{"compound": "SiH3SiH2SiH2 adsorbed on Si-terminated HfSi(210) (axes b < c < a)", "method": "rev-vdW-DF2", "remark": "this method missed its lab check; an adsorbate has partly split", "formation energy (against SiH4(g) and H2(g)) [eV]": -2.40}
{"compound": "O-site vacancy in amorphous quaternary Al–Sn–Zn–O, Al:Sn:Zn = 1:2:4", "system": "O site with 1 Sn + 3 Zn neighbours, averaged over 4 sites, EF = CBM, ½O2 reference", "method": "HSE06 hybrid DFT", "remark": "a learned potential made the glass; not checked against measurements", "formation energy (charge 0) [eV]": 3.45}
{"compound": "interstitial C near the interface of Al2O3 on 4H-SiC(0001)", "system": "2.8 Å into the amorphous Al2O3 from interface 1, the Si face, (0001), of 4H-SiC against Al2O3, bonded to 1 Al + 2 O at charge +2, bonded to 2 Al + 1 H + 1 O at charge -2, Fermi level at the VBM of 4H-SiC, against graphite", "method": "HISS", "remark": "one site in one model; its depth differs with its charge; not checked against measurements", "formation energy (charge +2) [eV]": 1.35}
{"compound": "In substituting for Al near the a-Al2O3/a-In3GaZn2O8 interface", "system": "0.4 Å into the amorphous In3GaZn2O8 from interface 1, at a site bonded to 5 O, Fermi level at the VBM of amorphous In3GaZn2O8, against tetragonal In and fcc Al", "method": "HISS", "remark": "one site in one model; a hybrid's energy for a metal is a doubtful reference; not checked against measurements", "formation energy (charge 0) [eV]": 4.33}